Calculated properties

Calculations on an O atom (neighbours Ga at 1.92 Å (which has 4 O), Ga at 2.12 Å (5 O), In at 2.16 Å (5 O), In at 2.22 Å (5 O); 3.6 Å from the defect) at interstitial H (charge -1; as H on metal; nearest metals Zn at 1.7 Å, In at 1.9 Å, Zn at 2.6 Å, Zn at 3.4 Å and Ga at 3.4 Å) in amorphous InGaZnO4 with LAK ΔSCF on r2SCAN geometries (remark: not checked against measurements; a learned potential made the glass; usually not the lowest form at this charge; without the cell's charged background, about 0.2 eV higher per unit of positive charge) yield a ΔE$_{B}$(O 1s) with respect to the pristine-film O average of 0.75 eV.
With HSE06 ΔSCF on r2SCAN geometries, we obtain for an O atom (neighbours In at 2.18 Å (which has 5 O), In at 2.19 Å (5 O), In at 2.21 Å (5 O), In at 2.24 Å (6 O); 2.32 Å from the defect) at interstitial H (charge -1; as H on metal; nearest metals In at 1.7 Å, In at 2.0 Å, In at 3.0 Å, In at 3.1 Å and In at 3.1 Å) in amorphous In2O3 (remark: not checked against measurements; a learned potential made the glass; usually not the lowest form at this charge; includes a lasting rearrangement of the glass; without the cell's charged background, about 0.2 eV higher per unit of positive charge) a ΔE$_{B}$(O 1s) with respect to the pristine-film O average of -0.19 eV.
Calculations on an O atom (bonded to 2 Al at 1.66 to 1.68 Å with an angle of 137°; 3.0 Å into the amorphous Al2O3 from the interface) in a stack of Al$_{2}$O$_{3}$-covered In$_{0.5}$Ga$_{0.5}$As(110) with PBEsol ΔSCF on HSE06 geometries (remark: atoms' shifts narrowly missed their lab check; one small model of the interface; the alloy is an ordered stand-in) yield an oxygen 1s binding energy minus its average over the interior of the amorphous Al$_{2}$O$_{3}$ layer of -1.84 eV, an initial-state contribution to the O 1s core-level shift relative to the mean line inside the amorphous Al$_{2}$O$_{3}$ of -1.65 eV and an O 1s final-state shift vs. the mean BE inside the a-Al$_{2}$O$_{3}$ layer of -0.19 eV.
With r2SCAN ΔSCF on r2SCAN+rVV10 geometries, we obtain for an O atom (in C5H10O2; bonded to H and C; accepting an H bond from O) of reacted tBuCOOH (turned into C6H13O2 (with CH3 from the slab, on Si)) on (101)-oriented α-cristobalite SiO$_{2}$ with surface concentrations of 2.4 × 10¹⁴ OSi(CH3)3/cm² and 2.4 × 10¹⁴ OH/cm² (at a coverage of 0.61/nm²) (remark: not checked against measurements; one of several forms of this termination; other products may be lower) a core-level O 1s binding-energy shift (relative to O bonded to H and C in gaseous tBuCOOH) of -1.87 eV, an initial-state part of the O 1s shift (relative to O bonded to H and C in gaseous tBuCOOH) of -0.70 eV and a final-state (screening) part of the O 1s shift (relative to O bonded to H and C in gaseous tBuCOOH) of -1.17 eV.
Calculations on the Mg–O complex (Mg$_{\mathrm{Si}}$–O$_{\mathrm{N}}$) in beta-trisilicon tetranitride in P6$_{3}$/m, No. 176 (charge -1, on the N site with 3 Si at 1.73 Å, atom: O with 2 Si at 1.68 to 1.69 Å and 1 Mg at 1.98 Å, part of the defect) with PBEsol ΔSCF on r2SCAN geometries (remark: such values missed their lab check) yield an O 1s core-level binding energy shift relative to substitutional O on the N site in charge state +1 of -1.88 eV.
Calculations on an O atom (neighbours Zn at 1.95 Å (which has 4 O), Zn at 2.03 Å (4 O), Zn at 2.08 Å (3 O), In at 2.21 Å (5 O); 2.55 Å from the defect) at interstitial H (charge -1; as H on metal; nearest metals Zn at 1.7 Å, Zn at 1.8 Å, Zn at 2.7 Å, Zn at 3.1 Å and Zn at 3.2 Å) in amorphous 5:1:6 indium-gallium-zinc oxide with HSE06 ΔSCF on r2SCAN geometries (remark: not checked against measurements; a learned potential made the glass; usually not the lowest form at this charge; without the cell's charged background, about 0.2 eV higher per unit of positive charge) yield a ΔE$_{B}$(O 1s) with respect to the pristine-film O average of -0.34 eV.
With HSE06 ΔSCF on r2SCAN geometries, we obtain for an Ag-on-Hf substitution (Ag$_{\mathrm{Hf}}$) in monoclinic hafnium dioxide in P2$_{1}$/c, No. 14 (charge -1, atom: O with 3 Hf at 2.04 to 2.16 Å, 3.0 Å from the defect) (remark: such values missed their lab check) an O 1s binding energy shift with respect to the corresponding site in the pristine bulk of -1.04 eV and an O 1s core-level shift with respect to the site-averaged pristine bulk value of -0.78 eV.
Calculations on an O atom (bonded to C and Ti, and to Al of the surface) of intact adsorbed Ti(OMe)4 on amorphous Al$_{2}$O$_{3}$ bearing 7.2 OH groups per square nanometer (at a coverage of 0.90/nm²) with PBEsol ΔSCF on r2SCAN+rVV10 geometries (remark: not checked against measurements; one small patch, and a learned potential made the glass; the surface is metastable, as it has a lower form) yield a core-level O 1s binding-energy shift (relative to O bonded to C and Ti in gaseous Ti(OMe)4) of 0.63 eV.
Calculations on an O atom (bonded to 1 C at 1.46 Å and 1 Si at 1.63 Å with an angle of 128°; 0.7 Å into the amorphous SiO2 from the interface at the C face (000-1) of 4H-SiC) in a stack of SiO2 on the polar faces of 4H-SiC (model 2) with PBEsol ΔSCF on HSE06 geometries (remark: atoms' shifts narrowly missed their lab check; one small model of the interface) yield an oxygen 1s binding energy minus its average over the interior of the amorphous SiO$_{2}$ layer of -0.35 eV, an initial-state contribution to the O 1s core-level shift relative to the mean line inside the amorphous SiO$_{2}$ of 0.64 eV and an O 1s final-state shift vs. the mean BE inside the a-SiO$_{2}$ layer of -0.99 eV.
Calculations on an O atom (bonded to H and O, and to Ir of the surface; donating an H bond to O) of intact adsorbed H2O2 on Ir(111), with a quarter layer of O in fcc hollows (2×2) (coverage 0.98 per nm²) with r2SCAN ΔSCF on r2SCAN+rVV10 geometries (remark: not checked against measurements; at best metastable, as a reacted form is lower) yield a ΔBE(O 1s) vs. O bonded to H and O in H$_{2}$O$_{2}$(g), adsorbate-free work function added of -1.95 eV, an initial-state part of the O 1s shift (relative to O bonded to H and O in gaseous H2O2, after adding the adsorbate-free surface's work function) of 2.40 eV and a final-state (screening) part of the O 1s shift (relative to O bonded to H and O in gaseous H2O2, after adding the adsorbate-free surface's work function) of -4.35 eV.
With PBEsol ΔSCF on r2SCAN+rVV10 geometries, we obtain for an O atom (bonded to H and C, and to Ti of the surface) of intact adsorbed EtOH on bare C54-TiSi2(001) (coverage 0.64 per nm²) (remark: not checked against measurements; the thin slab distorts; the surface is metastable, as it has a lower form) a core-level O 1s binding-energy shift (relative to O bonded to H and C in gaseous EtOH, after adding the adsorbate-free surface's work function) of -0.89 eV.
With r2SCAN ΔSCF, we obtain for an O atom (neighbours Ga at 1.86 Å (which has 4 O), Ga at 1.91 Å (5 O), In at 2.14 Å (5 O); 2.58 Å from the defect) at interstitial H (charge -1; as H on metal; nearest metals In at 1.8 Å, Ga at 2.1 Å, In at 2.3 Å, Ga at 3.3 Å and In at 3.4 Å) in amorphous ternary oxide containing indium and gallium in a mole ratio of 1 to 1 (remark: not checked against measurements; a learned potential made the glass; usually not the lowest form at this charge; without the cell's charged background, about 0.2 eV higher per unit of positive charge) a ΔE$_{B}$(O 1s) with respect to the pristine-film O average of -0.67 eV.